compound & space group & case & functional & remark & defect–defect interaction energy (negative if attractive) [eV] \\
\hline
Ag4Hg2Sn2S5ClSe2 & No. 1 & short dopant–dopant distance & PBEsol & doubtful & -0.956 \\